{"compound": "free-standing ZrO2 slab (parent phase: polar orthorhombic Pca21, orientation: (100), cation layers: 6)", "system": "polar axis c, 1×2 cell, bare, doped with 1 Ti for Zr per 51 Å² cell, dopants in the second cation layer", "method": "r2SCAN on r2SCAN+rVV10 geometries", "remark": "the same calculation in r2SCAN+rVV10 missed its lab check; the doped film is only metastable; includes the doped film's leaving its phase with the dopants in the middle", "ΔE_seg(Ti) referenced to the slab centre (favourable if < 0) [eV per Ti]": 0.326}
{"compound": "slab model of the monoclinic HfO2 (001) surface (P21/c, free-standing, 6 cation layers)", "system": "2×1 cell, bare, doped with 1 Ti for Hf per 53 Å² cell, dopants in the outermost cation layer", "method": "LDA on r2SCAN+rVV10 geometries", "remark": "the same calculation in r2SCAN+rVV10 missed its lab check", "ΔE_seg(Ti) referenced to the slab centre (favourable if < 0) [eV per Ti]": -0.600}